Simulation summary

rev-vdW-DF2 run on Zr3S2Te4 (space group No. 156) finished: energy of formation = -1.16 eV per atom
PBEsol run on CsPbCO3F (space group No. 187) finished: energy of formation = -1.85 eV per atom
PBEsol run on CaInSn (space group No. 194) finished: energy of formation = -0.46 eV per atom
HSE06 run on TaPd (space group No. 123) finished: energy of formation = -0.35 eV per atom
HSE06 run on Li2SiF6 (space group No. 150) (remark: doubtful: it includes the strain energy of another functional's geometry) finished: energy of formation = -3.28 eV per atom [experimental value: formation enthalpy = -2880 kJ/mol, or -3.317 eV/atom (298.15 K)]
HSE06 run on Ba3SrSn2O8 (space group No. 38) finished: energy of formation = -2.45 eV per atom
LDA run on Li2GeSe3 (space group No. 44) (remark: doubtful: it includes the strain energy of another functional's geometry) finished: energy of formation = -0.74 eV per atom
BEEF-vdW run on Zr2Co2Sn (space group P4/mbm) finished: energy of formation = -0.41 eV per atom
PBEsol run on Mg2ScCd (space group No. 139) finished: energy of formation = -0.15 eV per atom
optPBE-vdW run on Sr2ZrBiO6 (space group P21/c) (remark: doubtful: it includes the strain energy of another functional's geometry) finished: energy of formation = -2.78 eV per atom
SevenNet-l3i5 (machine-learned potential) run on In2Al2NAs3 (space group No. 156) finished: energy of formation = -0.12 eV per atom
PBEsol run on ZrVFe2Ir2Ga2 (space group No. 115) finished: energy of formation = -0.46 eV per atom